When a lone Ni adatom at a square-microfaceted A step on Rh(111) is calculated with transition-state theory on RPBE with PBEsol's prefactor (remark: the same calculation in r2SCAN+rVV10 missed its lab check on barriers; the prefactor is assumed, and may be tenfold off), the rate constant k(25 °C) per path for descent of the step by the exchange mechanism is 860 s⁻¹, the rate constant k(100 °C) per path for descent of the step by the exchange mechanism is 69000 s⁻¹, the rate constant k(250 °C) per path for descent of the step by the exchange mechanism is 1e+07 s⁻¹ and the rate constant k(400 °C) per path for descent of the step by the exchange mechanism is 1.6e+08 s⁻¹.
We ran r2SCAN on Si_C near the 4H-SiC(1-100)/SiO2 interface (5.6 Å into the 4H-SiC from interface 1, at a site bonded to 4 Si, Fermi level at the VBM of 4H-SiC, against Si and graphite) (remark: one site in one model; not checked against measurements) and found that its formation energy of the defect with charge q = +2 is 4.62 eV, its formation energy of the defect with charge q = +1 is 4.49 eV and its formation energy of the defect with charge q = 0 is 4.66 eV.
When Ba,Mo co-doped antipolar orthorhombic Pbca ZrO2 with 3.12% Ba and 3.12% Mo on the cation sites (zero external stress, random alloy modelled by one Zr30BaMoO64 SQS) is calculated with LDA (remark: not checked against measurements), the shortest pseudocubic lattice parameter is 5.004 Å, the intermediate pseudocubic lattice parameter is 5.048 Å and the longest pseudocubic axis is 5.224 Å.
We ran r2SCAN+rVV10//rev-vdW-DF2 on the reaction SiCH3* → CH3* + Si* on Ni-terminated δ-Ni2Si(100) (axes b < a < c) precovered with 13.4 Si per nm² (periodic surface cell of 1.05 square nanometres) (remark: the same calculation in rev-vdW-DF2 missed its lab check on clean surfaces' barriers; the surface itself rearranges) and found that its barrier height from the adsorbed reactant to the transition state is 1.49 eV, its reverse reaction barrier with respect to separately adsorbed products is 2.21 eV and its transition-state destabilisation relative to the clean surface, both energies referenced to the gas (positive = less stable) is 0.99 eV.
We ran r2SCAN+rVV10 on the reaction Ge-Se + NH3 → Ge-NH2 + H-Se of one molecule with one Ge-Se bond in amorphous GeSe2 network (at one 2.4 Å bond picked for a low product, with the attacked Ge bonded to 4 Se, and the leaving Se to 1 Se and 1 Ge at an angle of 108° to the bond) (remark: barely checked against measurements; a learned potential made the glass; probably about 0.2 eV too low, to judge by coupled cluster on molecules; the highest of 2 saddles; a higher saddle may lie on the way) and found that its barrier height ΔE‡ relative to the infinitely separated molecule and glass is 0.53 eV and its barrier height from the molecule's lowest-energy configuration adjacent to the bond is 0.24 eV.
We ran rev-vdW-DF2 on r2SCAN+rVV10 geometries on the reaction Si-O + H2S → Si-SH + H-O of one molecule with one Si-O bond in amorphous La2Si2O7 network (for cleavage of an individual 1.61 Å Si–O bond chosen for a low-lying transition state, target Si bearing 4 O, departing O shared by 1 Si and 2 La at 99° and 109° to that bond) (remark: the same calculation in r2SCAN+rVV10 missed its lab check on reaction energies; a learned potential made the glass; other bonds change too; the search is unsure in glasses with a metal; the attacked bond doesn't fully break) and found that its Δ_rE relative to the infinitely separated molecule and glass, negative if exoergic is 0.82 eV.
We ran PBEsol on HSE06 geometries on the N–Al complex (N_O–Al_Si) in HfSiO4 in I41/amd (charge +3, spin 1/2, about C1 symmetry, nucleus: Hf with 8 O at 2.00 to 2.41 Å, 3.29 Å from the atom with the most spin) and found that its Voronoi spin population of the atom is 0.022 electrons.
When interstitial H (charge +1; 1.4 Å into the Si0.75Ge0.25 from the interface; nearest its centre are H at 0.0 Å, Si at 1.6 Å and Si at 1.7 Å) in a stack of SiO2 on Si0.75Ge0.25(110) strained to Si is calculated with PBEsol on HSE06 geometries (remark: atoms' shifts narrowly missed their lab check; one small model of the interface), the defect-induced initial-state ΔE_B(Si 2p) for one atom at a distance of 4.1 Å from the defect center is 0.34 eV.
When an H atom (neighbours Ga at 1.55 Å (which has 3 O); nearest O at 2.68 and 2.71 Å) at interstitial H (charge -1; as H on metal; nearest metals Ga at 1.6 Å, Ga at 2.5 Å, Zn at 2.7 Å, Ga at 2.8 Å and Zn at 3.0 Å) in amorphous Ga-Zn oxide (Ga:Zn = 1:1) is calculated with HSE06 on r2SCAN geometries (remark: such values missed their lab check, which had only other elements; a learned potential made the glass; usually not the lowest form at this charge; includes a lasting rearrangement of the glass), the ²H quadrupolar coupling constant (C_Q) is 0.079 MHz and the quadrupolar asymmetry parameter η_Q is 0.04.
We ran r2SCAN on the H–Mg complex (H_i–Mg_Ga) in GaP (charge 0, Cs symmetry, local vibrational mode: the 4th highest of 6, mainly a stretch of P-Mg) (remark: the cell may be too small) and found that its proportion of the vibrational mode's kinetic energy localised on the magnesium of the defect is 0.44, its mode KE fraction on one P (2.42 Å from defect Mg) is 0.27, its greater of the fractional contributions to the mode kinetic energy from the 2 P neighbours 2.39 Å away from the Mg of the defect is 0.12, its mode KE fraction on one P at 2.39 Å from defect Mg (lower of 2 values) is 0.11 and its displacement angle θ relative to ⟨111⟩ (defect Mg) is 24 degrees.
When the reaction MoCp(CO)2(NO)(g) + 3/2 HCHO(g) → Mo(s) + 3/2 C2H2(g) + HCN(g) + 9/2 CO(g) + 2 H2(g) is calculated with rev-vdW-DF2 (remark: this method missed its lab check, putting depositions too far uphill), the electronic contribution to the reaction energy is 7.07 eV, the Gibbs free energy of reaction at 200 °C and 1 bar partial pressure of each gas is 1.78 eV, the Gibbs free energy of reaction at 300 °C and 1 bar partial pressure of each gas is 0.83 eV and the Gibbs free energy of reaction at 400 °C and 1 bar partial pressure of each gas is -0.12 eV.
We ran LAK on r2SCAN geometries on a Ga atom (bonded to 4 O; 3.12 Å from the defect) at an O vacancy holding one H (charge +1; as H on metal; the missing O was bonded to 2 Ga and 1 Zn; nearest metals Ga at 1.6 Å, Zn at 2.4 Å, Ga at 2.4 Å, Ga at 3.1 Å and Ga at 3.1 Å) in amorphous gallium-zinc oxide (2:1 Ga:Zn) (remark: such values missed their lab check; a learned potential made the glass; the sign means little, as η is near 1) and found that its C_Q (e²qQ/h) of ⁷¹Ga is -11.8 MHz.
When a Nb atom occupying a Pt lattice site in Al2Pt in Fm-3m (Δμ_i ≤ 0 and vacancy E_f ≥ 0 as the only bounds on the rich limits, no limits from other compounds) is calculated with r2SCAN (remark: not checked against measurements), the heat of solution of bulk niobium at the Pt-rich limit is 4.87 eV and the heat of solution of bulk niobium at the Al-rich limit is 1.97 eV.
We ran HSE06 ΔSCF on r2SCAN geometries on a Ga atom (neighbours O at 1.81, 1.83 and 1.91 Å; H at 1.58 Å; nearest metal Ga at 3.02 Å; 1.58 Å from the defect) at an O vacancy holding one H (charge -1; as H on metal; the missing O was bonded to 1 In, 2 Ga and 1 Zn; nearest metals Ga at 1.7 Å, Zn at 2.1 Å, In at 2.3 Å, Ga at 2.6 Å and Ga at 3.4 Å) in amorphous 1:4:1 indium-gallium-zinc oxide (remark: not checked against measurements; a learned potential made the glass; metals trap two of the electrons, and in HSE06 such forms are almost never as stable as charge +1; includes a lasting rearrangement of the glass; without the cell's charged background, about 0.2 eV higher per unit of positive charge) and found that its Ga 2p binding energy relative to the average for gallium in the defect-free film is 0.02 eV.
We ran r2SCAN+rVV10 on a loss peak (mostly the O-H stretch of hydrogen-bonded OH bonded to Si) in the infrared difference spectrum (after less before, reacting groups only, field normal to the surface, 20 cm-1 line width) of the step O-H* + (O)2Hf(C5H5)(NMe2)* → (O)3Hf(C5H5)* + HNMe2 (earlier: HfCp(NMe2)3 binds at O-H and loses NMe2 as HNMe2, then the grafted group loses NMe2 as HNMe2 to another O-H) on a-SiO2 terminated by OH at an areal density of 4.1 nm⁻² (slab model with a cell area of 1.5 nm²) (remark: not checked against measurements; one small patch, and a learned potential made the glass; the product may have lower forms) and found that its IR band strength lost per cell, taken as that of one line with the same peak amplitude is 22 km/mol.
We ran PBEsol (partly with r2SCAN force constants) + T-matrix and Boltzmann transport on Si on Zr's site in monoclinic ZrO2 in P21/c (neutral, Si relaxed off the site, 1e20 defects/cm³) (remark: the same calculation in r2SCAN missed its lab check; the host's anharmonic force constants fit less well than usual) and found that its average phonon-defect scattering rate at 1.5 THz due to force-constant changes only is 8.7 ns⁻¹, its average phonon-defect scattering rate at 2 THz due to force-constant changes only is 61 ns⁻¹, its average phonon-defect scattering rate at 3 THz due to force-constant changes only is 130 ns⁻¹, its average phonon-defect scattering rate at 4 THz due to force-constant changes only is 130 ns⁻¹, its average phonon-defect scattering rate at 6 THz due to force-constant changes only is 150 ns⁻¹ and its average phonon-defect scattering rate at 8 THz due to force-constant changes only is 180 ns⁻¹.